According to PBE, a zirconium substitutional on indium (Zr_In) in tetragonal InGaScSb₃ (space group I4mm) (substituted fraction x = 1/5) has a substitution energy of -0.53 eV.
At the PBE level, cubic ordered PbTe₀.₇₅Se₀.₂₅ (space group Pm-3m) shows a density of 7.829 g/cm³, a mean distance to the nearest neighbour of 3.246 Å, a lattice constant a of 6.493 Å, a mean distance from Se to its 6 nearest neighbours of 3.246 Å and a mean distance from Te to its 6 nearest neighbours of 3.246 Å.